{"formula": "FeGa2Sn", "sg": "I-4", "xc": "DFT (r2SCAN)", "formation energy [eV/atom]": 0.0}
{"formula": "WMo3N6", "sg": "P6322", "xc": "DFT (r2SCAN)", "formation energy [eV/atom]": -0.6}
{"formula": "Ag1 Ga1 Se3 Zn1", "sg": "Cm", "xc": "the RPA on the volume (on r2SCAN's orbitals)", "volume by the RPA [Å³ per atom]": 23.99}
{"formula": "Ca4 F16 Pd3 Rh1", "sg": "P-1", "xc": "hybrid DFT (HSE06)", "formation energy [eV/atom]": -2.7}
{"formula": "Ti2OSe2", "sg": "P63/m", "xc": "r2SCAN+rVV10", "density [g/cm³]": 5.00}
{"formula": "Ag1 B2 Fe2 Mg2 Ni1 O10", "sg": "Pbam", "xc": "r2SCAN+U", "magnetic moment [μB/atom]": 0.0}
{"formula": "β-RhBi2", "xc": "PBEsol+DMFT at 600 K with a fixed double counting", "magnetic ions' share of the states at the poorer edge of the gap by DMFT, taken as 0 if there is no gap or a wide band sets it [%]": 0.00}
{"formula": "Al2 Nb1 Te6 V1", "sg": "P1", "xc": "r2SCAN+rVV10", "largest atomic moment [μB]": 2.29, "magnetisation [T]": 0.00, "lead of parallel spins over the best other order [meV per magnetic atom]": -16}